Computed values

compound & space group & case & method & result \\
\hline
HoTlSe₂ & R3̄m & (112̄0) slab, 4.1 Å thick film & DFT-PBEsol & average distance from each atom to its closest neighbor 2.789 angstrom; distance between the top and bottom atomic planes of the slab 2.133 angstrom; separation of the closest pair of atoms 2.698 angstrom \\
RuNi₂Cu₂ & R3̄m & (112̄0) slab, 5.1 Å thick film & DFT-PBEsol & average distance from each atom to its closest neighbor 2.416 angstrom; distance between the top and bottom atomic planes of the slab 3.619 angstrom; separation of the closest pair of atoms 2.398 angstrom \\
Pt₂Pd₃Zn₂ & C2/m & (1 0 0) slab, 4.4 Å thick film & DFT-r2SCAN & average distance from each atom to its closest neighbor 2.625 angstrom; distance between the top and bottom atomic planes of the slab 3.502 angstrom; separation of the closest pair of atoms 2.615 angstrom \\
PtCuZn₃ & C2/c & (0 0 1) slab, 4.3 Å thick film & DFT-r2SCAN & average distance from each atom to its closest neighbor 2.594 angstrom; distance between the top and bottom atomic planes of the slab 2.563 angstrom; separation of the closest pair of atoms 2.580 angstrom \\
Cu₃ZnAl₂ & Imma & (0 0 1) slab, 6.3 Å thick film & DFT-r2SCAN & average distance from each atom to its closest neighbor 2.532 angstrom; distance between the top and bottom atomic planes of the slab 4.375 angstrom; separation of the closest pair of atoms 2.518 angstrom \\
MgScAu₂ & P6₃/mmc & (112̄0) slab, 11.3 Å thick film & DFT-r2SCAN & average distance from each atom to its closest neighbor 2.744 angstrom; distance between the top and bottom atomic planes of the slab 9.275 angstrom; separation of the closest pair of atoms 2.683 angstrom \\
YZn3 & - & (001) film, about 10 Å thick, with Li for the outermost Zn & DFT-PBEsol & average distance from each atom to its closest neighbor 2.673 angstrom; thickness d from the bottommost to the topmost atom 9.383 angstrom; substituent–host nearest-neighbor distance in the film 2.656 angstrom \\
BaPb₂F₅I & P4/nmm & (1 0 0) slab, 9.0 Å thick film & DFT-PBEsol & average distance from each atom to its closest neighbor 2.430 angstrom; distance between the top and bottom atomic planes of the slab 8.683 angstrom; separation of the closest pair of atoms 2.167 angstrom \\
Sr₄Mg₃Al & P4/mmm & (1 1 0) slab, 5.7 Å thick film & DFT-r2SCAN & average distance from each atom to its closest neighbor 3.376 angstrom; distance between the top and bottom atomic planes of the slab 3.448 angstrom; separation of the closest pair of atoms 3.308 angstrom \\
Rh₂Co & - & (0001)-cut slab, thickness ≈ 13 Å, indexed as {111} in the underlying cubic cell, Ag substituted for the outermost Rh & DFT-PBEsol & average distance from each atom to its closest neighbor 2.540 angstrom; thickness d from the bottommost to the topmost atom 10.83 angstrom; substituent–host nearest-neighbor distance in the film 2.861 angstrom \\
Pt₂Au & I4/mmm & (1 1 0) slab, 9.9 Å thick film & DFT-r2SCAN & average distance from each atom to its closest neighbor 2.768 angstrom; distance between the top and bottom atomic planes of the slab 8.184 angstrom; separation of the closest pair of atoms 2.726 angstrom \\
Ti₂TaMo₆ & C2/m & (0 1 0) slab, 13.2 Å thick film & DFT-r2SCAN & average distance from each atom to its closest neighbor 2.651 angstrom; distance between the top and bottom atomic planes of the slab 10.95 angstrom; separation of the closest pair of atoms 2.625 angstrom \\
Pd8Ga2Ge & Immm & (001) surface, 11.4 Å film & DFT-r2SCAN & average distance from each atom to its closest neighbor 2.544 angstrom; distance between the top and bottom atomic planes of the slab 9.922 angstrom; separation of the closest pair of atoms 2.512 angstrom \\
Mg₂Cd₂HgS₅ & Cm & (0 1 0) slab, 8.2 Å thick film & DFT-HSE06 & average distance from each atom to its closest neighbor 2.430 angstrom; distance between the top and bottom atomic planes of the slab 6.573 angstrom; separation of the closest pair of atoms 2.368 angstrom \\
IrAl₃ & Pnma & (1 1 0) slab, 7.8 Å thick film & DFT-PBEsol & average distance from each atom to its closest neighbor 2.501 angstrom; distance between the top and bottom atomic planes of the slab 6.483 angstrom; separation of the closest pair of atoms 2.404 angstrom \\
β-LiSn & - & (0 0 1) slab, 4.3 Å thick film & DFT-r2SCAN & average distance from each atom to its closest neighbor 2.970 angstrom; distance between the top and bottom atomic planes of the slab 2.302 angstrom; separation of the closest pair of atoms 2.897 angstrom \\
ThIrBi & F-43m & (110) surface, 12.0 Å film & DFT-r2SCAN & average distance from each atom to its closest neighbor 2.829 angstrom; distance between the top and bottom atomic planes of the slab 10.06 angstrom; separation of the closest pair of atoms 2.663 angstrom \\
NiAsO₄ & I4₁md & (1 1 0) slab, 13.2 Å thick film & DFT-r2SCAN & average distance from each atom to its closest neighbor 1.802 angstrom; distance between the top and bottom atomic planes of the slab 12.92 angstrom; separation of the closest pair of atoms 1.720 angstrom \\
Hg4ZnSe2Te3 & R3m & (11-20) surface, 4.4 Å film & DFT-r2SCAN & average distance from each atom to its closest neighbor 2.623 angstrom; distance between the top and bottom atomic planes of the slab 3.030 angstrom; separation of the closest pair of atoms 2.378 angstrom \\
Zr₂Pt₂Ga & C2/c & (0 1 0) slab, 8.4 Å thick film & DFT-r2SCAN & average distance from each atom to its closest neighbor 2.625 angstrom; distance between the top and bottom atomic planes of the slab 6.717 angstrom; separation of the closest pair of atoms 2.536 angstrom \\
Zr₂Ta₃Si₄ & P2₁/c & (0 1 0) slab, 3.4 Å thick film & DFT-r2SCAN & average distance from each atom to its closest neighbor 2.533 angstrom; distance between the top and bottom atomic planes of the slab 2.629 angstrom; separation of the closest pair of atoms 2.354 angstrom \\
CrB-type YSi & - & (0 0 1) slab, 5.7 Å thick film & DFT-r2SCAN & average distance from each atom to its closest neighbor 2.690 angstrom; distance between the top and bottom atomic planes of the slab 3.961 angstrom; separation of the closest pair of atoms 2.410 angstrom \\
WSnS2Te2 & Cm & sheet, 1 layer & r2SCAN+rVV10 & average distance from each atom to its closest neighbor 2.547 angstrom; thickness d from the bottommost to the topmost atom 3.461 angstrom; a 3.402 angstrom; unit-cell edge length b 6.854 angstrom \\
CdI2-type SiS2 & P-3m1 & sheet, 3 layers & HSE06+D3 & average distance from each atom to its closest neighbor 2.288 angstrom; thickness d from the bottommost to the topmost atom 14.61 angstrom; average layer-to-layer distance 6.003 angstrom \\